Computed values

slab model of the antipolar orthorhombic Pbca Hf0.5Zr0.5O2 (100) surface (free-standing, 6 cation layers), 2 HF adsorbed on each side of the slab per 27 Å² cell, Hf and Zr on alternating planes, indexed to a 10.0 × 5.2 × 5.1 Å bulk cell
functional: r2SCAN+rVV10
remark: not checked against measurements
effective coordination number in cation layer 1 (counted from the surface, mean of both faces): 6.6
effective coordination number in cation layer 2 (counted from the surface, mean of both faces): 6.9
effective coordination number in cation layer 3 (counted from the surface, mean of both faces): 6.9